Bi2Cu5B4O14 (P-1, no. 2), (111) surface, outermost layer O, subsurface Bi | r2SCAN | depth of empty surface states below the conduction band minimum: 0.30 eV | mean tensile surface stress (τ_11 + τ_22)/2: -0.2 N/m
Sr2MgTeO6 (C2/m, no. 12), (20-1) surface, outermost layer half a layer of Mg, subsurface SrO2 | r2SCAN | depth of empty surface states below the conduction band minimum: 0.38 eV | mean tensile surface stress (τ_11 + τ_22)/2: -1.1 N/m
Cu2SiSe2S (Cmc2_1, no. 36), (310) surface, outermost layer Se (out of SiSe2S), subsurface Cu, SiSeS (out of SiSe2S) and Cu | r2SCAN | depth of empty surface states below the conduction band minimum: 0.11 eV | mean tensile surface stress (τ_11 + τ_22)/2: 0.3 N/m
Na3Fe(CO3)(PO4) (P21/m), (001) surface, ending in NaO over C and O | r2SCAN+U | depth of empty surface states below the conduction band minimum: 1.00 eV | mean tensile surface stress (τ_11 + τ_22)/2: 0.6 N/m
CsAl(NH2)4 (P4/n), (101) surface, ending in H (out of 3 H) over 2 H (out of NH2), N, N (out of NH2), 2 H (out of 3 H) and H | r2SCAN+rVV10 | depth of empty surface states below the conduction band minimum: 0.37 eV | mean tensile surface stress (τ_11 + τ_22)/2: 0.1 N/m
Ba4P2O (Cmce, no. 64), (001) surface, outermost layer half a layer of Ba, subsurface Ba | r2SCAN+rVV10 | depth of empty surface states below the conduction band minimum: 0.11 eV | mean tensile surface stress (τ_11 + τ_22)/2: -0.1 N/m
chalcopyrite BeGeP2, (110) surface, outermost layer P, subsurface BeGe | r2SCAN | depth of empty surface states below the conduction band minimum: 0.44 eV | mean tensile surface stress (τ_11 + τ_22)/2: 0.6 N/m